Crystal; System; Functional; Remark; Result
amorphous HfO₂ surface at a coverage of 6.7 OH per nm²; C atom (bonded to O and 3 C) of intact adsorbed tBuOH, adsorbate coverage of 0.84 per nm²; PBEsol ΔSCF on r2SCAN+rVV10 geometries; "its lab check passed, but had no case like this; one small patch, and a learned potential made the glass"; C 1s BE (vs. E_vac of the adsorbate-free surface, one-point calibration to experiment) 291.88 eV
H-covered Ru(0001) (θ = 1 ML, fcc sites); "C atom (in a molecule with no bond to the surface; bonded to 2 H, C and Ga; one of 3 alike) of intact adsorbed GaEt3, adsorbate coverage of 0.99 per nm²"; RPBE ΔSCF on r2SCAN+rVV10 geometries; its lab check passed, but had no case like this; binding energy of the C 1s photoemission line (zero at the Fermi level, calibrated using one measured line) 283.15 eV
low-cristobalite SiO₂ (101) facet carrying trimethylsilyloxy groups at 2.4/nm² and OH at 2.4/nm²; "C atom (in a molecule with no bond to the surface; bonded to 3 H and O; one of 3 alike) of intact adsorbed SiPh(OMe)3, adsorbate coverage of 0.61 per nm²"; r2SCAN ΔSCF on r2SCAN+rVV10 geometries; "its lab check passed, but had no case like this; one of several forms of this termination"; C 1s BE (vs. E_vac of the adsorbate-free surface, one-point calibration to experiment) 291.38 eV